compound  space group  system  theory  remark  electron effective mass m* [m₀]  measured
Cs2PdTeSe  Pmc21  -  HISS  -  0.68  -
Al6PAs5  Cm  -  LDA  doubtful  0.37  -
Al2Se5 (aluminum selenide)  Cc  -  rev-vdW-DF2  -  0.30  -
YTlSSe  P63mc  -  r2SCAN  -  0.46  -
FrLiZnSe2 (francium lithium zinc selenide)  I-4m2  -  PBEsol  -  0.16  -
H3OBr  R3m  nanosheet, 2 layers  TASK  doubtful: the result may have an error that comes from the set-up or the analysis  0.86  -
SnBiSbTe4  P2/m  -  LAK  -  0.11  -
Cd3HgSeS3  Amm2  -  HSE06  -  0.12  -
Li4Mg4BiAs3 (lithium magnesium bismuth arsenide)  P-43m  -  PBEsol  -  0.17  -
CuAlSeS  Cc  -  PBEsol+D3(BJ)  -  0.17  -
YSc2H3I6  Cm  -  HISS+SOC  doubtful  0.99  -
ZrSSe  P2/m  sheet, 4 layers  HISS  -  0.42  -
Sn2TeS6  P-31m  -  r²SCAN+D3(BJ)  -  0.58  -
CsKS (cesium potassium sulfide)  Pnma  -  SCAN  -  0.31  -
BaSrCrNbO6  F-43m  -  r2SCAN  not the ground state  0.61  -
Cs2AlH4F  P4/mmm  -  MGGAC  -  0.56  -
AgCd2BSe4  I-4  -  TASK  -  0.15  -
MoTe2  P-6m2  sheet, 2 layers  rVV10  -  0.62  -
Y4Zr3O12  P-1  -  PBEsol  -  1.59  -
Be2CuGaS4 (beryllium copper gallium sulfide)  I-42m  -  HSE12s  -  0.41  -
β-arsenic telluride  -  -  r²SCAN+D3(BJ)  doubtful: the gap is so narrow that the bands may be inverted  0.06  As2Te3 (C2/m): electron mass 0.36 m_e (300 K)
SrTiF6 (strontium hexafluorotitanate)  Fm-3m  -  optB88-vdW  doubtful  4.60  -
LiScAuAl  F-43m  -  WC  -  0.74  -
Ca2Sb2O2Se3  C2/m  -  SCAN  -  0.31  -